crystal & case & functional & shortest bond of N (at its best place at the wall) [Å] & Bader charge of N (at its best place at the wall) [e] & shortest bond of N (in its preferred domain) [Å] & Bader charge of N (in its preferred domain) [e] \\
\hline
N in place of O at the 180° domain wall on (100) in tetragonal PbTiO3 & with a and b clamped to SrTiO3, charge -1, defect at (0.5, 0, 0.5) of the non-polar parent's cell, one defect per 65 Å² of wall & r2SCAN+rVV10 & 1.94 & -1.50 & 1.94 & -1.50 \\
substitutional nitrogen at the O site in the 180° polarization domain wall lying on (100) in Pca2_1 HfO2 & with the tetragonal pattern reversed and the polar layers in register, charge -1, defect at (0.25, 0.25, 0.25) of the non-polar parent's cell, 4-fold O site, one defect per 51 Å² of wall & r2SCAN+rVV10 & 2.07 & -1.73 & 2.07 & -1.73 \\
N_O at the 180° (100) domain wall in tetragonal BaTiO3 & epitaxially strained to SrTiO3 (a and b fixed), charge state q = -1, defect at fractional coordinates (0.5, 0.5, 0) of the non-polar parent cell, one defect per 65 Å² of wall & r2SCAN+rVV10 & 1.79 & -1.52 & 1.79 & -1.52 \\